First-principles data

With r²SCAN, we obtain for Ga5PAs2Sb2 in No. 119 a hole effective mass (harmonic mean over directions) of 0.090 m_e, a shear modulus (VRH average) of 42.02 GPa, a VRH Young's modulus of 103.8 GPa, an elastic constant C11 of 128.5 GPa and an elastic constant C12 of 20.58 GPa.
With r2SCAN+D4, we obtain for BaSeBr in No. 71 (remark: doubtful: it includes the strain energy of another functional's geometry) an E_f of -2.17 eV/atom.
Calculations on GaAl3P2As2 in Cmm2 with BEEF-vdW yield an E − E(Amm2 ordering) of 0.240 meV/atom.
With HSE, we obtain for Hg2Zn3Se2STe2 in No. 1 (P1 atomic arrangement with 59% mixed pairs) a calculated VBM–CBM gap of 0.95 eV.
With LDA, we obtain for KSnAs in No. 186 ((10-10) biaxial strain, ε = +1%) a hole effective mass (harmonic mean over directions) of 0.273 m_e, an E_strained − E_unstrained of 1.116 meV/atom and a half-trace of the in-plane stress tensor (compression negative) of 0.599 GPa.
With HSE, we obtain for Cu2CdSiS2Se2 in C2 a calculated direct gap E_g,dir of 1.885 eV and a hole effective mass (harmonic mean over directions) of 0.470 m_e.
With HSE, we obtain for RbScGaF7 in No. 38 (ε_[001] = -2.4%, uniaxial) a longest center-to-vertex distance in the Rb coordination polyhedron of 3.175 Å and an average transverse strain of 0.532 %.
With optPBE-vdW, we obtain for Ca4Ir2Pt2AlGa in No. 5 (remark: doubtful: it includes the strain energy of another functional's geometry) an E_f of -0.85 eV/atom.
With GGA-PBEsol, we obtain for Hf2Ir2Co2InGa in No. 115 an E_f of -0.50 eV/atom.
Calculations on Ni4Re in No. 87 with r²SCAN yield a cell volume per atom of 11.2 Å³ per atom.
With GGA-PBEsol, we obtain for CsSn2Br5 in No. 140 (ε_[110] = +1.5%, uniaxial) (remark: doubtful) a hole effective mass (harmonic mean over directions) of 1.634 m_e.
With GGA-PBEsol, we obtain for PtCu6In in No. 187 a cell volume per atom of 12.9 Å³ per atom.